First-principles data

With r2SCAN+rVV10, we obtain for bismoclite (BiOCl) an electron band mass of 0.36 m0.
Calculations on cubic Cu3TaSe4 (space group P-43m) (on the lattice of Cu3TaS4) with DFT (LDA) yield an electron band mass of 0.98 m0.
Calculations on trigonal TiSi4C5 (space group P3m1) with SCAN yield an electron band mass of 1.02 m0.
With GLLB-SC, we obtain for half-Heusler TiPtGe an electron band mass of 0.55 m0.
Calculations on BaSrTi2O6 (space group Fm-3m) (-1.2% biaxial strain in the (001) plane) with DFT-PBE yield an electron band mass of 0.57 m0.
With DFT-r2SCAN, we obtain for monoclinic ordered In0.875Al0.125P0.875As0.125 (space group Pm) (+1.5% biaxial strain in the (001) plane) an electron band mass of 0.08 m0.
Calculations on In2GaAl5N8 (space group P3m1) (+0.8% biaxial strain in the (0001) plane) with DFT-PBE yield an electron band mass of 0.23 m0.
Calculations on beta-Si3N4 (+1% biaxial strain in the (0001) plane, other dimensions held) with GFN1-xTB (tight binding) yield an electron band mass of 1.25 m0. As measured, Si3N4 (amorphous) has an electron mass of 0.5 m_e (film, approximate value).
Calculations on 14H-SiC (space group P3m1) (-1.2% biaxial strain in the (0001) plane) with DFT-PBEsol yield an electron band mass of 0.47 m0. As measured, unstrained SiC (phase not stated) has an electron mass of 0.6 m_e.
Calculations on orthorhombic InOH (space group Fddd) with DFT-PBE yield an electron band mass of 0.50 m0.
With PBE+D3(BJ), we obtain for trigonal ordered InSe0.625S0.375 (space group P3m1) an electron band mass of 0.09 m0.
With DFT-r2SCAN, we obtain for monoclinic ordered YSc0.5In0.5N2 (space group P2/m) (-1.6% biaxial strain in the (001) plane) an electron band mass of 0.31 m0.
Calculations on Rb2Au2Hf2PN3 (space group Fmm2) with vdW-DF-cx yield an electron band mass of 0.36 m0.
Calculations on orthorhombic TiSiO4 (space group Cmmm) with LDA+U yield an electron band mass of 0.90 m0.
Calculations on orthorhombic InAl2N3 (space group Cmc2_1) (-0.75% uniaxial strain along [001]) with DFT-PBEsol yield an electron band mass of 0.23 m0.
Calculations on hexagonal TiSiC2 (space group P6_3mc) with GLLB-SC yield an electron band mass of 0.47 m0.